Calculated properties

r2SCAN run on tetragonal BaSrAg2Te2F2 (space group P4mm, #99) finished: highest polar LO phonon frequency = 326 cm-1